trigonal Zr₃Hf₃CN₅ in P3m1, V_{Hf}⁰ defect (site 1 of 3), 36-atom supercell, referenced to the pure elements | r2SCAN+SOC (remark: doubtful) | ΔEf 2.9 eV
tetragonal SnZn₃Sr₂Ge₄ in P4̄m2, Zn_{Ge}⁰ defect (site 1 of 3), 30-atom supercell, referenced to the pure elements | LDA (remark: doubtful: it includes the strain energy of another functional's geometry) | ΔEf 0.4 eV
tetragonal Y₂Ge₂Bi in P4/mbm, Y_{Bi}⁰ defect, 30-atom supercell, referenced to the pure elements | HSE06 (remark: doubtful: it includes the strain energy of another functional's geometry) | ΔEf -1.3 eV
hexagonal MoTi₂C₂Si in P6̄m2, V_{Ti}⁰ defect (3-fold site), 48-atom supercell, referenced to the pure elements | MACE-MPA-0 (machine-learned potential) | ΔEf 4.9 eV